DFT results

the gas-phase protolysis SiH(N(CH3)2)3 + N2H4 → SiH(N(CH3)2)2(NHNH2) + HN(CH3)2 by ωB97M-V//ωB97X-D3(BJ) → Eckart tunneling correction factor for the highest transition state at 100 °C 3.7, Eckart tunneling correction factor for the highest transition state at 200 °C 2.1, Eckart tunneling correction factor for the highest transition state at 300 °C 1.6, Eckart tunneling correction factor for the highest transition state at 400 °C 1.4
gas-phase abstraction Mo((CH3)3CN)2Cl2 + CH3 → Mo((CH3)3CN)2Cl + CH3Cl by ωB97M-V//ωB97X-D3(BJ) → Eckart tunneling correction factor for the highest transition state at 100 °C 1.6, Eckart tunneling correction factor for the highest transition state at 200 °C 1.3, Eckart tunneling correction factor for the highest transition state at 300 °C 1.2, Eckart tunneling correction factor for the highest transition state at 400 °C 1.2
gas-phase reaction Sn(N(CH3)2)4 + CH3OH → Sn(N(CH3)2)3(CH3O) + HN(CH3)2 by ωB97M-V//ωB97X-D3(BJ) → Eckart tunneling correction factor for the highest transition state at 100 °C 1, Eckart tunneling correction factor for the highest transition state at 200 °C 1, Eckart tunneling correction factor for the highest transition state at 300 °C 1, Eckart tunneling correction factor for the highest transition state at 400 °C 1
the gas-phase protolysis SiBr2(OH)2 + H2O → SiBr(OH)3 + HBr by ωB97M-V//ωB97X-D3(BJ) → Eckart tunneling correction factor for the highest transition state at 100 °C 1, Eckart tunneling correction factor for the highest transition state at 200 °C 1, Eckart tunneling correction factor for the highest transition state at 300 °C 1, Eckart tunneling correction factor for the highest transition state at 400 °C 1